Simulation summary

tetragonal Zr8Au(0 0 1) (I4/mmm, #139), 6.3 Å thick
functional: HSE
work function: 3.72 eV

orthorhombic Sc3NiC4(1 0 0) (Immm, #71), 6.8 Å thick
functional: r²SCAN
work function: 3.79 eV

tetragonal CaInN(1 0 0) (P4/nmm, #129), 10.9 Å thick
functional: GGA-PBEsol
work function: 3.12 eV

cubic TaTcIrAl(1 1 0) (F-43m, #216), 13.1 Å thick
functional: HSE
work function: 4.64 eV

rhombohedral BaIrRh2In4(10-10) (R-3m, #166), 5.2 Å thick
functional: r²SCAN
work function: 3.60 eV

Fe4Pt2Pd2Ni, (100) film, about 11 Å thick (on the ordered crystal's own axes), with Co for the outermost Pd
functional: r²SCAN
work function: 4.43 eV

SrAg2In5, slab model of the (010) surface, film thickness ~12 Å, plane indexed on the ordered lattice, Pb replacing the outermost In atoms
functional: N12
work function: 3.27 eV

rhombohedral LaRh2NiGa4(10-10) (R-3m, #166), 3.6 Å thick
functional: GGA-PBEsol
work function: 3.89 eV

CaLa2Te3, slab model of the (10-10) surface, approx. thickness: 12 Å, orientation: {211} (parent cubic basis), substitution: Lu for outermost La
functional: GGA-PBEsol
work function: 3.79 eV

monoclinic HfVSe3Te (Cm, #8), 2D sheet, 1L
functional: HSE06+D3(BJ)
remark: doubtful
work function: 5.76 eV

trigonal AgMnSe2(11-20) (P-3m1, #164), 7.5 Å thick
functional: GGA-PBEsol
work function: 4.92 eV

tetragonal TaRh(1 0 1) (P4/mmm, #123), 18.2 Å thick
functional: HISS+SOC
work function: 4.62 eV

monoclinic TlFeSe2(1 0 0) (C2/m, #12), 10.3 Å thick
functional: r2SCAN+SOC
remark: not the ground state; doubtful
work function: 4.08 eV

γ-ZrH(1 0 1), 5.4 Å thick
functional: GGA-PBEsol
work function: 3.96 eV

hexagonal FrSnAs(10-10) (P63mc, #186), 14.6 Å thick
functional: GGA-PBEsol
work function: 2.99 eV

orthorhombic Ca2LaIr(0 1 0) (Pnma, #62), 9.6 Å thick
functional: mBEEF
work function: 2.68 eV

tetragonal Ta3Mo2Fe(1 1 0) (P4/mmm, #123), 8.9 Å thick
functional: r²SCAN
work function: 4.68 eV

NbAu (Cmme), (100) surface, 7.2 Å film
functional: HSEsol+SOC
work function: 4.35 eV

monoclinic V4Rh(0 1 0) (C2/m, #12), 4.1 Å thick
functional: GGA-PBEsol
work function: 4.60 eV

HfTiSi, slab model of the (101) surface, thickness t ≈ 10 Å (ordered-cell indices)
functional: HSE
work function: 3.11 eV

orthorhombic V2Ru(0 0 1) (Cmcm, #63), 10.5 Å thick
functional: r²SCAN
work function: 4.73 eV

B2 ScZn(1 1 0) (Pm-3m, #221), 9.3 Å thick
functional: DFT-LDA
work function: 3.30 eV

B2 LuCd(1 1 0), 15.3 Å thick
functional: rev-vdW-DF2
work function: 3.85 eV

tetragonal Y4SiAs2Se(1 0 0) (I-4m2, #119), 11.5 Å thick
functional: GGA-PBEsol
work function: 3.97 eV